Computed values

the gas-phase reaction Bi(NHMe)3 → BiH(NHMe)2 + HN=CH2 was studied in PBE0-D3(BJ), where its magnitude of the imaginary frequency at the transition state equals 731 1/cm, its dTS(C-H), breaking bond equals 1.451 angstrom, its dTS(Bi-N), breaking bond equals 2.709 angstrom and its r‡(Bi···H), forming equals 2.018 angstrom.
Within HSE06, an Al-for-Si substitution neighboring H in an interstitial position in 4H-SiC [P6₃mc] (4H polytype, charge -1, spin 1/2, on the quasi-cubic site of Si, about Cs symmetry, nucleus: Si with 4 C at 1.88 to 1.89 Å, 3.98 Å from the atom with the most spin) (remark: this charge is never the stable one) is found to have a Voronoi spin population of the atom of 0.015 electrons, an integrated s spin density inside the atomic PAW sphere of 0.003 electrons, a Np↑ − Np↓ in the atom's PAW sphere of 0.008 electrons and an atomic d spin population ρd (PAW sphere) of 0.001 electrons.
ligand dissociation Ti(N(CH₃)₂)* → Ti* + N(CH₃)₂* on the mixed Si/Ti-terminated (0001) face of Ti₅Si₃ was studied in rev-vdW-DF2 (remark: the program warned about an electronic state), where its dTS(Ti-N), breaking bond equals 3.44 angstrom, its absolute value of the transition-state imaginary frequency, frozen slab equals 44 1/cm, its net Bader charge of the adsorbate at the transition state equals 0.33 e and its ZPE correction to the forward barrier equals 0.02 eV.
The reaction [C6H18NSi2]* + MoO2Cl2 → Cl* + [C6H18NSi2]MoO2Cl* at a full inhibitor layer of hexamethyldisilazane (bound by SiMe3(NHSiMe3) → Si2C6H18N* + ½ H2; 1.7 per nm²) on clean TiN(100) (1.78 nm² cell, gas at 10 Pa) was studied in transition-state theory on rev-vdW-DF2//r2SCAN+rVV10 (remark: not checked against measurements; a lower path may exist; from a constrained structure, not a true saddle; in the adsorbed product the ligand only bridges to the surface; its electronic state is in doubt; the top may be a constrained point on the way into the layer; with estimated vibrations), where its log10 of the reverse rate constant in s⁻¹ at 400 °C equals -4.1.
Within B2GP-PLYP-D3(BJ)//ωB97X-D3(BJ), the gas-phase dissociative ionization e⁻ + Ga(EtCp)Me2 → GaMe2 + EtCp⁺ + 2 e⁻ (remark: not checked against measurements; a ground state's spin is unsure) is found to have a thermochemical threshold at 0 K of 10.84 eV.
Ge–Ge bond scission by OH⁻ in water for the germanium model cluster GeH₂(OH)–GeH₃ (3 further explicit waters, etchant at 1 mol/L, associative path) was studied in ωB97M-V/SMD//B3LYP-D4 (remark: this method missed its lab check), where its relative Gibbs energy of the pre-reactive complex (25 °C, separated reactants as zero) equals 16.4 kJ/mol, its activation free energy ΔG‡ from the isolated reactants to TS1 at 25 °C (H transfer with formation of the Ge-O bond) equals 39.8 kJ/mol, its Gibbs free energy at 25 °C of adduct intermediate Int1 referenced to the infinitely separated reactants equals 32.7 kJ/mol, its Gibbs free energy of TS2 (Ge–Ge bond cleavage) relative to the separated reactants at 25 °C equals 66.7 kJ/mol, its relative Gibbs energy ΔG of INT2 (bond cleaved, incoming group bound to the central atom, 25 °C, separated reactants as zero) equals 51.2 kJ/mol and its TS3 free energy referenced to the free reactants (H transfer, 25 °C) equals 78.4 kJ/mol.
Within PBEsol ΔSCF on HSE06 geometries, a C atom (bonded to 1 F at 1.33 Å and 3 Si at 1.99 to 2.03 Å; bonded to the added F; 0.4 Å into the amorphous SiO2 from the interface at the Si face (0001) of 4H-SiC) at a C dangling bond (backed by three Si, a C adatom over a second-layer C) with added F (charge 0; 1.1 Å into the amorphous SiO2 from the interface at the Si face (0001) of 4H-SiC) in a stack of SiO2 on the polar faces of 4H-SiC (remark: atoms' shifts narrowly missed their lab check; one small model of the interface; includes this model's interface dipole) is found to have a ΔBE(C 1s) vs. the interior average of defect-free 4H-SiC of 2.35 eV, a C 1s binding energy shift due to initial-state effects, relative to the line averaged over the 4H-SiC interior before the defect is introduced of 2.58 eV and a final-state contribution to the C 1s core-level shift relative to the mean line inside defect-free 4H-SiC of -0.23 eV.
Within PBEsol + Boltzmann transport with a constant mean free path, NbRh3 [Pm-3m] (r2SCAN structure) (remark: not checked against measurements) is found to have a transverse ordinary magnetoresistance Δρ/ρ0 (three-axis mean, B × mean free path = 100 T·nm) of 0.33 %, a transverse ordinary magnetoresistance Δρ/ρ0 (three-axis mean, B × mean free path = 1000 T·nm) of 21 %, an orbital Δρ∥/ρ0 averaged over three axes at Bℓ = 100 T·nm of 0.068 % and an orbital Δρ∥/ρ0 averaged over three axes at Bℓ = 1000 T·nm of 1.7 %.
Within HSE06, interstitial Cl in ScAl7N8 [Cm] (an ordered alloy) (remark: a lower state may be missing; the guest may have taken a host atom's site; this method missed its lab check) is found to have a maximum stable charge state of 3 e.
Within HSE06 + Boltzmann transport with a constant mean free path, L12 Pd₃Y (r2SCAN structure) (remark: not checked against measurements) is found to have a transverse ordinary magnetoresistance Δρ/ρ0 (three-axis mean, B × mean free path = 100 T·nm) of 0.20 %, a transverse ordinary magnetoresistance Δρ/ρ0 (three-axis mean, B × mean free path = 1000 T·nm) of 14 %, an orbital Δρ∥/ρ0 averaged over three axes at Bℓ = 100 T·nm of 0.18 % and an orbital Δρ∥/ρ0 averaged over three axes at Bℓ = 1000 T·nm of 11 %.
The etch step (*Si)2(*SiCl)GeCl + HCl(g) → (*Si)(*SiCl)GeCl2 + *SiH (HCl breaking the Ge-Si back bond; Ge in place of the reacting Si atom) on (2×1) Si(100) with Cl on every dimer atom, one each (1.18 nm² cell) was studied in r2SCAN+rVV10 (remark: not checked against measurements), where its ΔE_ads before reaction (negative if bound) equals -0.18 eV and its product energy with respect to the separated reactants equals 0.42 eV.
Within r2SCAN-D4//ωB97X-D3(BJ), the gas-phase ion-pair formation e⁻ + SeH(OEt) → Se(OEt)⁺ + H⁻ + e⁻ (remark: not checked against measurements) is found to have a thermochemical threshold at 0 K of 10.65 eV.
Within RPBE//rev-vdW-DF2, the (110) surface of ZrAl3 [I4/mmm] (outer planes as cut: Al4/Al2Zr2/Al4/Al2Zr2 at depths of 0.0/1.4/2.8/4.3 Å, axes: 4.0 × 4.0 × 17.3 Å) (remark: not checked against measurements) is found to have a WF of 4.0 eV. As measured, ZrAl3 (phase not stated) has a work function of 3.31 eV (1400 K, approximate).
The etch step *NH2 + *NH → *N + NH3(g) (NH3 forming from NH2 and a neighbouring NH; once the site has reacted with 3 HF) on clean AlN(101̄0) (0.93 nm² cell) was studied in RPBE//r2SCAN+rVV10 (remark: not checked against measurements; the initial surface may have a lower form), where its activation energy Ea equals 2.90 eV and its barrier for the reverse step, starting from the adsorbed products equals 0.35 eV.
Within transition-state theory on HSE06-D3(BJ)//r2SCAN+rVV10 with a ωB97M-V cluster correction, the etch step (*Ge)SiI3 + I2(g) → *GeI + SiI4(g) (I2 breaking the last Si-Ge back bond) on H-terminated Ge(111) (one H per surface Ge atom) (1.25 nm² cell) (remark: r2SCAN+rVV10 missed its lab check on barriers; a lower path may exist) is found to have a log base 10 of the number of barrier crossings per second per open site from the gas at 25 °C and 1 Torr of -25.5, a log base 10 of the number of barrier crossings per second per open site from the gas at 250 °C and 1 Torr of -13.7, a log base 10 of the number of barrier crossings per second per open site from the gas at 600 °C and 1 Torr of -7.3, a log10 k (k in s⁻¹, reaction from the adsorbed state, 25 °C) of -23.8, a log10 k (k in s⁻¹, reaction from the adsorbed state, 250 °C) of -8.2 and a log10 k (k in s⁻¹, reaction from the adsorbed state, 600 °C) of 0.1.
an individual Cu ad-atom on Cu(100) whose topmost layer has one in four atoms replaced by Si was studied in transition-state theory on RPBE with r2SCAN+rVV10's prefactor (remark: not checked against measurements; the added element's arrangement is assumed; the prefactor is assumed, and may be tenfold off), where its rate per path of the adatom exchange mechanism with a surface-layer atom at 25 °C equals 2.2e+10 s⁻¹, its rate per path of the adatom exchange mechanism with a surface-layer atom at 100 °C equals 6.4e+10 s⁻¹ and its rate per path of the adatom exchange mechanism with a surface-layer atom at 250 °C equals 2.2e+11 s⁻¹.
Within RPBE-D3//r2SCAN+rVV10, In(NMe2)3 adsorbed on α-cristobalite SiO2(101) with 4.9 single silanols per nm² (coverage 0.61 per nm², reacted: InC6H20N3 (with H2 from the surface, on O)) (remark: the same calculation in r2SCAN+rVV10 missed its lab check; counts from the monomer, though the vapour can be largely dimers) is found to have a reactive adsorption energy E_ads vs. gas-phase adsorbate (more negative = stronger binding) of -3.35 eV.
gaseous (CF3)2CHOH⁺ (doublet, cation of: hexafluoroisopropanol) was studied in ωB97X-D3(BJ), where its bond length r(C-O) equals 1.297 angstrom, its bond length r(O-H) equals 0.980 angstrom, its bond length r(C-H) equals 1.093 angstrom, its r_min(C–C bond) equals 1.549 angstrom, its greatest internuclear distance between two C atoms bonded to each other equals 2.040 angstrom and its minimum C-F bond length equals 1.283 angstrom.
interstitial F in a stack of orthorhombic Hf0.5Zr0.5O2 between TiN(111) electrodes with 5.6 more O per nm² (2.1 Å from the electrode's outer plane at interface 2, 6.3×10¹³ per cm²) was studied in PBEsol (remark: one site in one model; not checked against measurements), where its ΔEf at the gate-electrode Fermi level, F₂ molecules as reference equals -3.73 eV.
Within HSE06-D3(BJ)//r2SCAN+rVV10, the reaction O-H* + Ru(tmm)(CO)3 → O-Ru(CO)3(tmm·H)* (Ru(tmm)(CO)3 = tricarbonyl(trimethylenemethane)ruthenium) at a full inhibitor layer of bis(dimethylamino)dimethylsilane (bound by SiMe2(NMe2)2 + H* → SiC4H12N* + C2H7N; 2.0 per nm²), less one molecule per cell, on β-Si₃N₄(0001) with 6.0 OH/nm² and 6.0 NH/nm² (1.50 nm² cell) (remark: not checked against measurements; the slab has a lower form) is found to have a transition-state energy relative to the separated reactants of 0.70 eV, a ΔE‡ (from the adsorbed state) of 1.50 eV, a ΔETS, inhibited minus uninhibited surface, each at its best site of -0.12 eV and an E(adsorbed products) − E(separated reactants) of -0.44 eV.
Within ωB97X-D3(BJ), the abstraction reaction ZrF₄ + CH₃ → ZrF₃ + CH₃F in the gas phase is found to have a distance between the Zr and F atoms of the reacting bond in the first reactant of 1.90 angstrom, a MBO of the reacting Zr–F bond in reactant 1 of 0.92 and a Zr partial charge in the first reactant (Hirshfeld scheme) of 1.06 e.
the reaction ZrCl₃(NC₄H₈)(g) + e⁻ → ZrCl₃(g) + NC₄H₈⁻(g) (ligand: pyrrolidino) was studied in B2GP-PLYP-D3(BJ)//ωB97X-D3(BJ) (remark: not checked against measurements), where its thermochemical threshold at 0 K equals 3.47 eV.
Within transition-state theory on optB88-vdW//r2SCAN+rVV10 (no better than guessing on published processes), the initial uptake of RuO4 after the inhibitor benzenethiol (100 Pa; a layer with a one-molecule gap in each cell wherever it stays) on adsorbate-free TiN(100) versus a-Si₃N₄ with coverages of 4.3 NH₂ nm⁻² and 4.3 NH nm⁻² (precursor at 10 Pa) (remark: r2SCAN+rVV10 missed its lab check on sticking probabilities; first steps on ideal surfaces, not a film's selectivity; one patch of a glass that a learned potential made; the slab has a lower form; this approach missed its lab check on selectivity; uptake on TiN(100) is rough) is found to have a log10 of the uptake rate on TiN(100) over that on Si₃N₄ at 150 °C of 7.9, a log10 of the uptake rate on TiN(100) over that on Si₃N₄ at 250 °C of 7.3 and a log10 of the uptake rate on TiN(100) over that on Si₃N₄ at 350 °C of 7.4.
The reaction Si-O + HF → Si-F + H-O of one molecule with one Si-O bond in amorphous SiOCN network in which 11% of the atoms are hydrogen (simulation cell Si₄₀O₄₀N₁₈C₁₀H₁₄) (at one 1.62 Å bond picked as typical, with the attacked Si bonded to 3 O and 1 N, and the leaving O to 2 Si at an angle of 120° to the bond) was studied in r2SCAN on r2SCAN+rVV10 geometries (remark: the same calculation in r2SCAN+rVV10 missed its lab check on reaction energies; the glass is a bond-switching model; the attacked bond doesn't fully break), where its E(product) − E(empty glass) − E(free molecule) equals 0.70 eV.
Within LDA, Sc-doped polar orthorhombic HfO₂ (Pca2₁) with Sc on 6.25% of cation sites and charge-compensating vacancies on 1.56% of O sites ((001) film at -2% biaxial strain, one quasi-random Hf30Sc2O63 cell) (remark: not checked against measurements) is found to have an orientationally averaged static dielectric constant, clamped cell of 19.8, a static relative permittivity εr along the film normal at constant strain of 21.0, an ε∞ (mean) of 5.14, a static dielectric tensor component ε11 at fixed strain, with 1 along the long axis a of 17.6, a static dielectric constant along b at fixed strain of 20.9 and an ε33^S (static, polar axis c) of 21.0.
aqueous-phase scission of the silicon–nitrogen bond in Si(OH)₃-NHSi(CH₃)₃ (a molecular model for SiCN) by the F⁻ ion (3 further explicit waters, etchant at 1 mol/L, an alternative to the lowest path found, associative path) was studied in r2SCAN-D4/SMD//B3LYP-D4 (remark: this method missed its lab check; ωB97M-V's Si-N barriers are far below those from measured etch rates), where its Gibbs energy of activation at 25 °C taken as the largest increase from the reactants or any preceding minimum equals 71.2 kJ/mol.
Within r2SCAN with semicore states, the 24 In atoms in amorphous InGaZnO4 of low density (5.24 g/cm³) (defect-free, quenched sample 4) (remark: such values missed their lab check, which had only other elements; a learned potential made the glass) is found to have an average magnitude of the ¹¹⁵In quadrupole coupling constant C_Q over all In atoms of 240 MHz, a site-averaged magnitude of the ¹¹⁵In NMR quadrupolar coupling C_Q (18 sites with 5 O in the first coordination shell) of 230 MHz and a site-averaged magnitude of the ¹¹⁵In NMR quadrupolar coupling C_Q (4 sites with 6 O in the first coordination shell) of 236 MHz.
Within B3LYP-D4/C-PCM with 12 explicit outer waters, the aqueous [WO₂(C₂H₄NO₂)(C₂H₅NO₂)(OH)] complex (octahedral, singlet, ligand bound by 1 amine N and 2 carboxyl O, protonated at amine N; ligand, in any protonation state: glycinate) is found to have a mean length of the W–O bonds to the ligand's carboxyl donors of 2.120 angstrom, a dav(W–N_amine) of 2.319 angstrom, a mean bond length ⟨W–O_oxo⟩ of 1.749 angstrom, an average tungsten–hydroxide bond distance of 1.912 angstrom, a nHB donated to outer-shell waters of 5 and a number of hydrogen bonds accepted from outer-sphere water molecules of 6.
CH₃C(C)C_ads on ruthenium (0001) was studied in rev-vdW-DF2 (remark: this method missed its lab check), where its E_f (vs. CH₄(g), H₂(g)) equals 3.59 eV.
An O atom (bonded to 3 In; 2.89 Å from the defect) at an O vacancy holding one H (charge +1; as H on metal; the missing O was bonded to 3 In; nearest metals In at 2.2 Å, In at 2.2 Å, In at 2.3 Å, In at 3.8 Å and In at 3.8 Å) in glassy In₂O₃ was studied in LAK on r2SCAN geometries (remark: such values missed their lab check; a learned potential made the glass), where its nuclear quadrupole coupling constant C_Q of ¹⁷O equals 5.21 MHz.
Within LAK ΔSCF on r2SCAN geometries, the O atom (of those within 4 Å) whose 1s level changes most at an O vacancy (charge +2) in amorphous indium gallium zinc oxide with an atomic ratio of In:Ga:Zn = 5:1:6 (remark: not checked against measurements; a learned potential made the glass; without the cell's charged background, about 0.2 eV higher per unit of positive charge; some sites aren't minima in HSE06; some sites include a lasting rearrangement of the glass) is found to have a site-averaged O 1s CLS (16 sites, site BE minus mean O BE in the defect-free film) of 0.28 eV, a lowest O 1s core-level shift among 16 sites, relative to the mean O 1s binding energy of the defect-free film of -0.91 eV and a highest O 1s core-level shift among 16 sites, relative to the mean O 1s binding energy of the defect-free film of 1.35 eV.
Within rev-vdW-DF2, Si₂H₆(ads) → SiH₃SiH₂(ads) + H(ads) on TiSi(210) (Si termination, b < c < a setting) (remark: not checked against measurements; an adsorbate has partly split) is found to have a ΔE of reaction with adsorbates at infinite separation of -0.30 eV.